First-principles data

- pristine Cu(111) compared to a-SiO$_{2}$ with a surface OH density of 4.1 per nm², initial uptake of (cyclopentadienyl)tris(dimethylamido)hafnium after the inhibitor pivalic acid (100 Pa; a layer with a one-molecule gap in each cell wherever it stays), at 10 Pa precursor: transition-state theory on r²SCAN+rVV10 (no better than guessing on published processes) (remark: this method missed its lab check on sticking probabilities; first steps on ideal surfaces, not a film's selectivity; one patch of a glass that a learned potential made; the slab has a lower form; this approach missed its lab check on selectivity; uptake on Cu(111) is rough; uptake on SiO2 is rough) log10 of the uptake rate ratio of Cu(111) to SiO$_{2}$ at 150 °C 0.5, log10 of the uptake rate ratio of Cu(111) to SiO$_{2}$ at 250 °C 0.8